Computed values

* AlNb2Ni3 (space group P6_3/mmc): r²SCAN formation enthalpy -0.3 eV/atom
* Pd3Sb2 (space group Ibam): LDA (remark: doubtful: it includes the strain energy of another functional's geometry) formation enthalpy -0.4 eV/atom
* OS2Y2 (space group P2_1/c): LDA (remark: doubtful: it includes the strain energy of another functional's geometry) formation enthalpy -2.9 eV/atom
* Cd2GaMg (space group Cmcm): LDA (remark: doubtful: it includes the strain energy of another functional's geometry) formation enthalpy 0.0 eV/atom